Calculated properties

Crystal, Space group, Functional, Result, experimental value
Co(OH)2, P212121, r2SCAN+rVV10, theoretical density 3.08 g/cm3; cohesive energy (E_coh) 4.12 eV per atom, "Co(OH)2 (β, C6 type, P-3m1): density = 3.81 g/cm³"
NaFeO2, "Pna21, No. 33", PBE+U, formation energy -1.80 eV per atom, "formation enthalpy = -698.3 kJ/mol, or -1.809 eV/atom (orthorhombic, 298 K)"
NiAl2GeO6, "R3, No. 146", r2SCAN+U, formation energy -2.50 eV per atom, -
Li14Ba2Pt3, "R-3m, No. 166", r²SCAN, total magnetic moment per atom 0.00 μB per atom, -